Simulation summary

Calculations on a complex of a vacancy on the carbon sublattice and vanadium incorporated on the silicon sublattice in 4H-SiC (4H polytype, charge 0, spin 1/2, on the hexagonal site of C and the hexagonal site of Si, about Cs symmetry, nucleus: V with 3 C at 2.05 Å, part of the defect and with the most spin) with r2SCAN on HSE06 geometries (remark: not checked against measurements) yield a quadrupole coupling eQVzz/h of ⁵¹V of 3.21 MHz.